First-principles data

| Compound | Symmetry | System | Theory | ΔE relative to the P3 configuration [meV atom⁻¹] |
|---|---|---|---|---|
| GeSi<sub>3</sub>O<sub>8</sub> | P312 | P312-type order, 50% pairs of dissimilar atoms | MACE-MPA-0 (machine-learned potential) | -0.316 |